Simulation summary

| formula | symmetry | functional | result |
|---|---|---|---|
| HfSi₂N₄ | R3m, rhombohedral | GGA-PBE | calculated band gap 2.43 eV |
| InBPAs | P3m1, trigonal | LDA | density of states N(E) averaged over approximately EF ± 0.2 eV 0.079 states/eV per atom; shear modulus (VRH average) 48.58 GPa; Hill Young's modulus EH 122.9 GPa; elastic stiffness coefficient c11 138.3 GPa; elastic stiffness coefficient c12 49.69 GPa; elastic stiffness coefficient c13 45.36 GPa |